crystal, functional, result
ZnSnSb₂(101) on ZnF₂(100), r²SCAN+rVV10, work of interfacial separation 0.412 J/m^2; closest atomic contact across the interface 2.10 angstrom; interface dipole Δ -0.571 eV
CdBr₂(0001) on YF₃(101), r²SCAN+rVV10 with HSE06 band edges, valence band lineup (CdBr₂ measured from YF₃) 2.84 eV; conduction band lineup (CdBr₂ measured from YF₃) -3.58 eV
Nb₅Se₄(110) on GdTaO₄(111̄), r²SCAN+rVV10, closest atomic contact across the interface 2.14 angstrom; interface dipole Δ -0.0478 eV
AlInAs₂(100) [zincblende (110)] on Ba₃As₁₄(010), r²SCAN+rVV10 with HSE06 band edges, valence band lineup (AlInAs₂ measured from Ba₃As₁₄) 0.0606 eV; conduction band lineup (AlInAs₂ measured from Ba₃As₁₄) -0.300 eV
CuAlSe₂(101) on CuInS₂(101), r²SCAN+rVV10, work of interfacial separation 1.38 J/m^2; closest atomic contact across the interface 2.25 angstrom; interface dipole Δ -0.191 eV
"LaOBr(001) on CaS(100), coincidence cell 2", r²SCAN+rVV10 with HSE06 band edges, valence band lineup (LaOBr measured from CaS) -2.20 eV; conduction band lineup (LaOBr measured from CaS) -0.568 eV
P63/mmc Mg(10-10) on Pca21 ZrO2(100), r²SCAN+rVV10, closest atomic contact across the interface 2.00 angstrom; interface dipole Δ -0.0355 eV
Ti₃Al(101̄0) on IrO₂(101), r²SCAN+rVV10, work of interfacial separation 5.91 J/m^2; closest atomic contact across the interface 1.98 angstrom; work function of Ti₃Al minus that of IrO₂ -1.37 eV